DFT results

Task: estimate the PET-OMat-S (machine-learned potential) result for Pb5C2Ge3 (space group Cm, no. 8).
Answer: G_Hill 19.14 GPa, polycrystalline Young's modulus (Hill) 50.58 GPa, Hill-averaged Poisson ratio 0.322, polycrystalline longitudinal elastic wave velocity vl 3.051 km/s, isotropic aggregate VS 1.565 km/s and elastic Debye temperature θD 173.6 K

Q: What does DFT-HSE06 give for Cr3WSb8 (space group P422, no. 89)?
A: The atomic volume is 21.9 Å³ per atom.

Task: estimate the optPBE-vdW result for SrMgCu2 (space group R3m, no. 160).
Answer: electronic density of states near the Fermi level (within about 0.2 eV) 0.472 states/eV per atom and mean magnitude of the group velocity on the Fermi surface 6.111 10⁵ m/s

Task: estimate the DFT-PBEsol result for Rh10SnPb (space group C2/m, no. 12) (+2% uniaxial strain along [100]).
Answer: electronic density of states near the Fermi level (within about 0.4 eV) 1.250 states/eV per atom, E(ε) − E(0) 3.968 meV per atom and stress along the uniaxial loading direction (positive for tension) 4.191 GPa

Task: estimate the HSEsol result for Cu3In (space group Pm-3m, no. 221) (on the lattice of Ag3In).
Answer: computed bandgap 0.00 eV

Task: estimate the DFT-HSE06 result for ZrGeO4 (space group Cmmm, no. 65) (-1.5% biaxial strain in the (010) plane).
Answer: computed bandgap 3.26 eV

Task: estimate the MS-B86bl result for YRhInAl4 (space group P4/mmm, no. 123).
Answer: electronic density of states near the Fermi level (within about 0.2 eV) 0.257 states/eV per atom

Q: What does SOGGA give for W2Mo (space group Fmmm, no. 69)?
A: The computed bandgap is 0.00 eV.

Q: What does DFT-HSE06 give for Sc2ZnIn (space group Fm-3m, no. 225)?
A: The E_f is -0.45 eV atom⁻¹.

Q: What does DFT-PBEsol give for V2Ni3Pd (space group Pmm2, no. 25)?
A: The isotropic aggregate VS is 3.158 km/s and the elastic Debye temperature θD is 463.3 K.

Q: What does DFT-r2SCAN give for ordered In0.5Ga0.5As0.5Sb0.5 (space group Pmm2, no. 25) (-3% uniaxial strain along [100])?
A: The E(ε) − E(0) is 6.753 meV per atom and the stress along the uniaxial loading direction (positive for tension) is -2.563 GPa.

Q: What does DFT-HSE06 give for AlRhF6 (space group R-3, no. 148) (+3% uniaxial strain along [1-100])?
A: The computed bandgap is 4.31 eV.

Q: What does DFT-r2SCAN give for MnIr2 (space group Cmmm)?
A: The electronic density of states near the Fermi level (within about 0.2 eV) is 0.935 states/eV per atom, the spin polarization near the Fermi level is 55.05 % and the maximum site-projected spin moment is 3.458 Bohr magnetons.

Task: estimate the DFT-PBEsol result for VCr2 (space group C2/m) (remark: without LO-TO splitting).
Answer: top zone-centre optical mode 339 1/cm

Q: What does PET-OMat-S (machine-learned potential) give for MgVFe4 (space group F-43m, no. 216) (on the lattice of MgTiFe4) (remark: without LO-TO splitting)?
A: The top zone-centre optical mode is 358 1/cm.

Task: estimate the DFT-PBEsol result for Ti2NiB2 (space group P4/mbm, no. 127).
Answer: B0 231 GPa